Calculations on a Zn atom (bonded to 4 O; to 5 O without the defect; 2.05 Å from the defect) at an O vacancy (charge +2; the missing O was bonded to 4 Zn; nearest metals Zn at 1.9 Å, Zn at 2.1 Å, Zn at 2.4 Å, Zn at 2.9 Å and Zn at 2.9 Å) in amorphous oxide of In and Zn in the atomic ratio 1:3 with LAK on r2SCAN geometries (remark: such values missed their lab check; a learned potential made the glass) yield a ⁶⁷Zn quadrupolar coupling constant C_Q of -20.3 MHz.
With r2SCAN with semicore states, we obtain for a Zn atom (bonded to 4 O at 1.95 to 2.05 Å) in amorphous In-Zn oxide (In:Zn = 1:5) (defect-free, quenched sample 6) (remark: such values missed their lab check; a learned potential made the glass) a ⁶⁷Zn quadrupolar coupling constant C_Q of 15.9 MHz.
With HSE06 on r2SCAN geometries, we obtain for a Zn atom (bonded to 4 O; 3.91 Å from the defect) at interstitial H (charge -1; as H on metal; nearest metals Zn at 1.9 Å, In at 1.9 Å, Zn at 1.9 Å, Zn at 3.2 Å and Zn at 3.2 Å) in amorphous oxide of In and Zn in the atomic ratio 1:2 (remark: such values missed their lab check; a learned potential made the glass; usually not the lowest form at this charge; includes a lasting rearrangement of the glass) a ⁶⁷Zn quadrupolar coupling constant C_Q of 24.0 MHz.
Calculations on a Zn atom (bonded to 4 O; 2.76 Å from the defect) at interstitial H (charge -1; as a hydroxyl; nearest metals Ga at 2.3 Å, Zn at 2.4 Å, Ga at 2.6 Å, Ga at 2.7 Å and Zn at 2.8 Å) in amorphous oxide of Ga and Zn in the atomic ratio 1:2 with DFT (r2SCAN) (remark: such values missed their lab check; a learned potential made the glass; it may ionize in a larger cell; metals trap two of the electrons, and in HSE06 such forms are almost never as stable as charge +1) yield a ⁶⁷Zn quadrupolar coupling constant C_Q of -7.0 MHz and an electric-field-gradient (EFG) asymmetry η of 0.34.
Calculations on a Zn atom (bonded to 4 O; 2.91 Å from the defect) at an O vacancy holding one H (charge +1; as H on metal; the missing O was bonded to 1 Ga and 2 Zn; nearest metals Zn at 1.8 Å, Ga at 1.8 Å, Ga at 2.8 Å, Zn at 2.9 Å and Zn at 3.4 Å) in a-InGaZnO (In:Ga:Zn = 1:3:6) with DFT (r2SCAN) (remark: such values missed their lab check; a learned potential made the glass) yield a ⁶⁷Zn quadrupolar coupling constant C_Q of -19.6 MHz and an electric-field-gradient (EFG) asymmetry η of 0.70.
Calculations on a Zn atom (bonded to 5 O at 2.01 to 2.11 Å) in amorphous oxide of Ga and Zn in the atomic ratio 1:5 (defect-free, melt-quenched sample 3) with LAK on r2SCAN geometries (remark: such values missed their lab check; a learned potential made the glass) yield a ⁶⁷Zn quadrupolar coupling constant C_Q of 14.1 MHz.
With DFT (r2SCAN), we obtain for a Zn atom (neighbours O at 1.95, 1.99 and 2.04 Å; H at 1.64 Å; nearest metal Zn at 2.84 Å; 1.64 Å from the defect) at interstitial H (charge -1; as H on metal; nearest metals Zn at 1.6 Å, Ga at 1.8 Å, Zn at 2.4 Å, Ga at 3.0 Å and Zn at 3.1 Å) in amorphous Ga-Zn oxide (Ga:Zn = 1:1) (remark: such values missed their lab check; a learned potential made the glass; usually not the lowest form at this charge) a ⁶⁷Zn quadrupolar coupling constant C_Q of 16.8 MHz and an electric-field-gradient (EFG) asymmetry η of 0.26.
Calculations on a Zn atom (bonded to 4 O; 3.32 Å from the defect) at an O vacancy (charge +2; the missing O was bonded to 3 In and 1 Zn; nearest metals In at 2.3 Å, In at 2.3 Å, In at 2.4 Å, Zn at 2.8 Å and Zn at 3.3 Å) in a-InGaZnO (In:Ga:Zn = 2:1:3) with LAK on r2SCAN geometries (remark: such values missed their lab check; a learned potential made the glass) yield a ⁶⁷Zn quadrupolar coupling constant C_Q of 29.4 MHz.